DFT results

r²SCAN+rVV10 predicts that a C atom (in C4H8O; bonded to H, O and C, and to O of the surface) of reacted butanal (inserted into a surface Si-O bond) on am-SiO2 with a surface OH concentration of 4.1 per nm² (coverage 0.69 per nm²) (remark: one small patch, and a learned potential made the glass; the surface is metastable, as it has a lower form; other products may be lower) has an interatomic distance between bonded C and H atoms of 1.10 Å, an interatomic distance between bonded C and O atoms of 1.43 Å, a r(C-C) of 1.51 Å, an interatomic distance of the C-O bond (adsorbate to substrate) of 1.41 Å and a z coordinate relative to the highest non-hydrogen atom of the slab without adsorbate of -1.0 Å.
r2SCAN predicts that N on O's site near the interface of amorphous HfO2 on amorphous InGaZn4O7 (0.5 Å into the amorphous InGaZn4O7 from interface 1) (remark: one site in one model; the glass itself may hold the carrier; the same calculation in HSE06 missed its lab check) has an ε(+1/-1) − E_VBM, a-InGaZn4O7 of 0.81 eV.